Computed values

Q: What does PBEsol give for a 2D form of Hf<sub>3</sub>S<sub>4</sub>Se<sub>2</sub> (-0.75% in-plane biaxial strain) (remark: doubtful)?
A: The mean electron mass is 0.38 m_e.

Task: estimate the AM05 result for PbAl2TiO6 [I-42m] (at 15 GPa).
Answer: mean electron mass 1.35 m_e

Q: What does PBE+D3(BJ) give for disodium carbonate [#12] ((010) biaxial strain, ε = +3%)?
A: The mean electron mass is 0.62 m_e.

Q: What does MS2 give for CdZnAl4O8 [F-43m]?
A: The mean electron mass is 0.32 m_e.

Q: What does r2SCAN give for InLaMgO<sub>4</sub> [#107]?
A: The mean electron mass is 0.32 m_e.

Task: estimate the PBE result for ordered ZrGe<sub>0.5</sub>Si<sub>0.5</sub>O<sub>4</sub> [#82] (-3.6% uniaxial deformation along [001], cell otherwise fixed).
Answer: mean electron mass 1.74 m_e

Task: estimate the GLLB-SC result for GeMgO<sub>2</sub> [#12] (at p = 20 GPa) (remark: doubtful: the k-points may have missed a band edge, or a crossing of bands).
Answer: mean electron mass 0.56 m_e

Task: estimate the WC result for a 2D form of germanium(II) telluride (remark: doubtful).
Answer: mean electron mass 0.11 m_e